| formula | symmetry | functional | remark | mean electron mass [m_e] |
|---|---|---|---|---|
| AuCuAl2O4 | P-6m2 | LDA+U | - | 0.65 |
| Au2 Ba3 I2 O4 Sr1 | Cm | DFT (PBEsol) | doubtful | 0.60 |
| Al1 Cs1 H6 Na1 Rb1 | F-43m | r2SCAN meta-GGA | - | 0.40 |
| Ga2 N7 Sc2 Y3 | R-3m | r2SCAN meta-GGA | - | 0.37 |